Q: What does PET-OMAD-S (machine-learned potential) give for the (0001) hexagonal ScHf3 surface (P63/mmc, no. 194) (t_film = 7.6 Å)?
A: The surface energy is 1.62 J/m2.

Q: What does r2SCAN+SOC give for the (010) orthorhombic TaNbP2 surface (Imm2, no. 44) (t_film = 6.7 Å) (remark: doubtful: it includes the strain energy of another functional's geometry)?
A: The surface energy is 2.78 J/m2.

Q: What does PET-OMAD-S (machine-learned potential) give for the (110) tetragonal NaLaS2 surface (I41/amd, no. 141) (t_film = 6.1 Å)?
A: The surface energy is 0.72 J/m2.

Q: What does SCC-DFTB (tight binding) give for the (0001) 4H-Ag surface (t_film = 16.9 Å)?
A: The surface energy is 1.07 J/m2.
As measured, Ag (Fm-3m) has a mean surface energy of 1.1 J/m² (at the melting point).

Q: What does PBE give for the (10-10) hexagonal NaBaP surface (P-62m, no. 189) (t_film = 20.4 Å) (remark: doubtful: it includes the strain energy of another functional's geometry)?
A: The surface energy is 0.55 J/m2.

Q: What does PBE give for the (11-20) surface of theta-TaN (P-6m2) (8.9 Å film)?
A: The surface energy is 3.09 J/m2.

Q: What does SevenNet-0 (machine-learned potential) give for the (10-10) trigonal Pd3PtTe4 surface (P-3m1, no. 164) (t_film = 3.6 Å)?
A: The surface energy is 0.25 J/m2.

Task: estimate the PBEsol result for the (001) scheelite-type ZrGeO4 surface (t_film = 10.5 Å).
Answer: surface energy 1.10 J/m2

Q: What does PBEsol give for the (11-20) hexagonal MgLu surface (P-6m2, no. 187) (t_film = 9.8 Å)?
A: The surface energy is 0.96 J/m2.

Task: estimate the r2SCAN result for the (010) monoclinic ZrVSe4 surface (Pc, no. 7) (t_film = 19.0 Å) (remark: doubtful: it includes the strain energy of another functional's geometry).
Answer: surface energy 0.84 J/m2

Q: What does PBE give for the (010) monoclinic TaNbGa6 surface (C2/m, no. 12) (t_film = 5.7 Å)?
A: The surface energy is 1.49 J/m2.

Task: estimate the PBE result for the (010) face of sinoite (Si2N2O) (t_film = 5.5 Å) (remark: doubtful: it includes the strain energy of another functional's geometry).
Answer: surface energy 1.99 J/m2

Q: What does MACE-MPA-0 (machine-learned potential) give for the (001) α-cristobalite GeO2 surface (P41212, no. 92) (t_film = 7.3 Å)?
A: The surface energy is 1.35 J/m2.

Task: estimate the MACE-MPA-0 (machine-learned potential) result for the (001) orthorhombic ZrTa2Si6 surface (C222, no. 21) (t_film = 20.1 Å).
Answer: surface energy 1.99 J/m2

Q: What does r2SCAN give for the (001) orthorhombic InCl surface (Cmcm, no. 63) (t_film = 11.2 Å)?
A: The surface energy is 0.15 J/m2.

Task: estimate the PET-MAD-S 1.6 (machine-learned potential) result for the (110) rocksalt ScN surface (Fm-3m, no. 225) (t_film = 7.9 Å).
Answer: surface energy 3.14 J/m2

Q: What does PBE give for the (11-20) trigonal ScGaN2 surface (P3m1, no. 156) (t_film = 8.4 Å) (remark: doubtful: it includes the strain energy of another functional's geometry)?
A: The surface energy is 1.40 J/m2.

Q: What does optB88-vdW give for the (010) orthorhombic WNbO4 surface (Cmmm, no. 65) (t_film = 3.5 Å) (remark: doubtful: it includes the strain energy of another functional's geometry)?
A: The surface energy is 1.61 J/m2.

Q: What does LDA give for the (001) surface of rock-salt MgS (Fm-3m) (12.9 Å film) (remark: doubtful: it includes the strain energy of another functional's geometry)?
A: The surface energy is 0.69 J/m2.

Task: estimate the PBEsol result for the (001) monoclinic HfTiO4 surface (P21, no. 4) (t_film = 10.1 Å).
Answer: surface energy 2.57 J/m2

Q: What does optB88-vdW give for the (11-20) trigonal Li2FCl surface (P3m1, no. 156) (t_film = 7.1 Å)?
A: The surface energy is 0.21 J/m2.

Task: estimate the PBE result for the (010) surface of In2AlN3 (Imm2) (20.3 Å film) (remark: doubtful: it includes the strain energy of another functional's geometry).
Answer: surface energy 1.48 J/m2

Task: estimate the PET-OMat-S (machine-learned potential) result for the (110) Ni surface (t_film = 7.3 Å).
Answer: surface energy 2.46 J/m2
Experimentally, Ni (Fm-3m) has a mean surface energy of 2.28 J/m² (crystal-vapor).

Task: estimate the SevenNet-l3i5+D3(BJ) (machine-learned potential) result for the (11-20) rhombohedral RbSbF6 surface (R-3, no. 148) (t_film = 7.7 Å).
Answer: surface energy 0.19 J/m2

Task: estimate the CHGNet 0.3.0 (machine-learned potential) result for the (110) monoclinic TaTiAl8 surface (P2/m, no. 10) (t_film = 7.6 Å).
Answer: surface energy 0.91 J/m2

Q: What does PET-OMat-S (machine-learned potential) give for the (110) B2 CoAl surface (Pm-3m, no. 221) (t_film = 4.0 Å)?
A: The surface energy is 2.12 J/m2.

Q: What does LDA give for the (001) pyrite CuS2 surface (t_film = 5.7 Å)?
A: The surface energy is 0.49 J/m2.

Task: estimate the LDA result for the (11-20) rhombohedral PbCdSSe surface (R3m, no. 160) (t_film = 4.0 Å) (remark: doubtful: it includes the strain energy of another functional's geometry).
Answer: surface energy 0.29 J/m2

Task: estimate the LDA result for the (010) surface of Ge5Si3C2 (Cm) (3.7 Å film) (remark: doubtful: it includes the strain energy of another functional's geometry).
Answer: surface energy 0.89 J/m2

Q: What does PW91 give for the (001) cubic ScB12 surface (t_film = 3.7 Å) (remark: doubtful: it includes the strain energy of another functional's geometry)?
A: The surface energy is 3.69 J/m2.

Q: What does PBEsol give for the (001) orthorhombic CoNi2Si6 surface (Immm, no. 71) (t_film = 22.7 Å)?
A: The surface energy is 1.56 J/m2.

Q: What does PBEsol give for the (110) rocksalt ZrN surface (Fm-3m, no. 225) (t_film = 8.1 Å)?
A: The surface energy is 2.95 J/m2.